With DFT-LDA, we obtain for ordered K₂Na₀.₅Li₀.₅BP₂ in Cm a V/N of 24 Å3/atom.
Calculations on Sn₄ZrSTe₉ in Cm with DFT-LDA yield a D(E) averaged from about 0.4 eV below to about 0.4 eV above E_F of 0.513 states/eV per atom.
Calculations on Ti₂IrPtCu₂Al₂ in P4̄m2 with optB88-vdW yield a V/N of 14 Å3/atom.
With TASK, we obtain for SrCaSnP2 in Cmc21 a theoretical minimum direct energy gap of 1.497 eV.